Simulation summary

| Crystal | Method | Remark | Activation energy (Ea) relative to the adsorbed reactant state [eV] |
|---|---|---|---|
| the reaction C2H5* → CH3* + CH2* on Ir(211) | optB88-vdW//rev-vdW-DF2 | the same calculation in rev-vdW-DF2 missed its lab check | 1.04 |